Relaxed structures from a DFT study of the aqueous cleavage of the Si-C bond of Si(OH)3-C2H5 (a cluster model of a low-k film, as made or after a plasma) by HF2⁻; 3 further explicit waters

They can include metastable forms and fragments. Learned potentials proposed many of the starting structures.

The reactants' complex (2 C, 2 F, 15 H, 6 O and 1 Si atoms, charge -1, singlet), relaxed in B3LYP-D4 in a continuum of water:
26
pbc="F F F"
C 2.33 -2.117 1.488
C 1.037 -1.608 2.146
Si -0.029 -0.569 1.045
O -0.502 -1.485 -0.242
O 0.77 0.772 0.487
O -1.316 -0.032 1.918
F -0.804 1.431 -2.869
F -2.124 -0.21 -1.976
O -3.005 1.291 0.204
O 1.69 0.754 -2.048
O -0.817 2.9 -0.478
H 2.935 -2.711 2.192
H 2.115 -2.757 0.616
H 2.958 -1.283 1.135
H 0.43 -2.457 2.509
H 1.275 -1.005 3.04
H -1.092 -1.067 -0.912
H 1.201 0.705 -0.406
H -2.005 0.458 1.399
H -1.469 0.613 -2.446
H -2.358 2.009 0.013
H -2.901 0.701 -0.571
H 0.819 0.972 -2.453
H 1.909 -0.129 -2.382
H -0.233 2.261 -0.013
H -0.813 2.562 -1.397

The products' complex (2 C, 2 F, 15 H, 6 O and 1 Si atoms, charge -1, singlet), relaxed in B3LYP-D4 in a continuum of water:
26
pbc="F F F"
C 2.692 -0.501 1.315
C 1.507 -0.126 2.203
Si 0.606 -0.28 -2.248
O 0.097 -1.22 -1.026
O 1.091 1.192 -1.76
O -0.46 -0.224 -3.479
F 1.912 -0.983 -2.868
F -1.945 -0.043 0.017
O -0.477 2.129 0.2
O -2.905 0.212 -2.415
O -2.296 -0.734 2.544
H 2.688 -1.576 1.071
H 3.653 -0.277 1.807
H 2.669 0.052 0.363
H 1.53 -0.67 3.162
H 1.502 0.952 2.436
H -0.699 -0.863 -0.533
H 0.575 1.612 -1.015
H -1.407 -0.075 -3.206
H -2.659 0.107 -1.457
H -0.016 2.106 1.052
H -1.094 1.35 0.22
H -3.548 -0.491 -2.592
H 0.55 -0.361 1.712
H -1.398 -0.806 2.899
H -2.166 -0.481 1.596

An intermediate (2 C, 2 F, 15 H, 6 O and 1 Si atoms, charge -1, singlet), relaxed in B3LYP-D4 in a continuum of water:
26
pbc="F F F"
C -1.976 0.304 -1.279
C -1.99 -0.657 -0.093
Si 0.994 -1.101 0.979
O 1.274 0.273 0.319
O 0.386 -1.219 2.454
O 1.344 -2.488 0.332
F 0.713 0.84 -3.926
F 2.24 -2.622 -1.834
O 2.2 0.024 -2.197
O -0.451 0.991 3.561
O 0.149 2.478 1.368
H -2.181 -0.222 -2.225
H -0.999 0.801 -1.378
H -2.741 1.089 -1.161
H -1.244 -1.463 -0.224
H -2.962 -1.165 0.016
H 1.32 0.489 -3.192
H 2.265 -0.963 -2.209
H -0.293 1.645 2.829
H -1.789 -0.134 0.855
H 0.837 3.146 1.509
H 1.797 -2.571 -0.757
H 0.055 -0.379 2.915
H -1.413 0.973 3.687
H 0.611 1.711 0.933
H 1.855 0.221 -1.282

An intermediate (2 C, 2 F, 15 H, 6 O and 1 Si atoms, charge -1, singlet), relaxed in B3LYP-D4 in a continuum of water:
26
pbc="F F F"
C -1.658 0.995 2.151
C -0.137 1.22 2.084
Si 0.78 -0.19 1.242
O 0.945 0.729 -0.373
O 2.46 -0.247 1.316
O -0.073 -1.341 0.341
F 2.282 -0.097 -2.147
F 0.655 -1.225 2.653
O 0.701 -2.35 -2.104
O -1.542 -1.176 -3.339
O -1.454 1.112 -1.707
H -2.168 1.812 2.688
H -2.103 0.935 1.144
H -1.905 0.055 2.671
H 0.07 2.179 1.58
H 0.264 1.316 3.107
H 1.258 1.635 -0.228
H 2.782 -0.723 2.095
H -0.355 -2.088 0.888
H 1.681 0.272 -1.328
H 0.402 -2.065 -1.208
H 1.375 -1.673 -2.316
H -1.56 -0.349 -2.807
H -0.764 -1.657 -2.977
H -0.605 0.988 -1.217
H -1.332 1.933 -2.208
